{"formula": "SrAg2", "sg": "Imma", "case": "(110) surface, 10.3 Å film", "xc": "PET-OMat-S (machine-learned potential)", "specific surface energy [J/m²]": 0.62}
{"formula": "GaAlN2", "sg": "P3m1", "case": "(11-20) surface, 6.3 Å film", "xc": "HSE06@PBE", "calculated band gap [eV]": 3.39}
{"formula": "(1 0 0)-oriented B2 Ga1 N3 surface", "sg": "Imm2", "case": "4.1 Å film", "xc": "PET-OMat-S (machine-learned potential)", "specific surface energy [J/m²]": 1.75}
{"formula": "(10-10)-oriented Ag1 Br2 K1 surface", "sg": "P-3m1", "case": "3.7 Å film", "xc": "PW91", "valence band maximum below the vacuum level [eV]": 5.47}
{"formula": "Au1 Cu3 Sn4", "sg": "C2", "case": "neutral copper monovacancy (site 2 of 3), 32-atom cell", "xc": "DFT (r2SCAN)", "electronic DOS in a window of about ±0.4 eV centered on the Fermi energy [states/eV per atom]": 0.315}
{"formula": "(1 1 0)-oriented Ca3 Cd1 O4 surface", "sg": "P4/mmm", "case": "4.8 Å film", "xc": "DFT-PBEsol", "valence band maximum below the vacuum level [eV]": 4.13}
{"formula": "Ba3 O8 Ta2", "sg": "R-3m", "xc": "SevenNet-l3i5+D3(BJ) (machine-learned potential)", "bulk modulus K [GPa]": 71}
{"formula": "Al1 Cu1 In1 Mn1", "sg": "P4mm", "xc": "DFT-PBE", "mean atomic volume [Å³/atom]": 15.3}
{"formula": "As1 Nb2 P1", "sg": "Imm2", "xc": "SevenNet-l3i5 (machine-learned potential)", "remark": "without LO-TO splitting", "highest-frequency Γ mode without LO–TO splitting [cm-1]": 332}
{"formula": "Br2 Cs1 Li1", "sg": "P4/nmm", "xc": "PET-OMat-S (machine-learned potential)", "G_H [GPa]": 5.20, "VRH-averaged elastic modulus E [GPa]": 13.87, "elastic constant C11 [GPa]": 21.57, "elastic constant C12 [GPa]": 19.86, "elastic constant C13 [GPa]": 4.39, "elastic constant C33 [GPa]": 25.75}
{"formula": "Ge1 Pt2 Si1", "sg": "Pmn2_1", "xc": "SCAN", "electronic DOS in a window of about ±0.4 eV centered on the Fermi energy [states/eV per atom]": 0.240}
{"formula": "Ge1 O4 Sn1", "sg": "Cmmm", "xc": "DFT-PBEsol", "formation energy [eV atom⁻¹]": -1.74}
{"formula": "AlBN2", "sg": "Cm", "case": "(010) surface, 6.8 Å film", "xc": "HSE06@PBE", "EA [eV]": 2.40}
{"formula": "Mo1 N2 W1", "sg": "P6_3/mmc", "xc": "DFT-PBE", "remark": "doubtful: it includes the strain energy of another functional's geometry", "formation energy [eV atom⁻¹]": -0.44}
{"formula": "CoNiGeSi", "sg": "Pmc21", "xc": "DFT-PBE", "remark": "doubtful: it includes the strain energy of another functional's geometry", "formation energy [eV atom⁻¹]": -0.30}
{"formula": "wurtzite InP", "sg": "P63mc", "case": "(10-10) surface, 3.6 Å film", "xc": "HSE06@PBE", "valence band maximum below the vacuum level [eV]": 5.69, "measured": "InP (phase not stated): ionisation energy = 5.69 eV (photothreshold)"}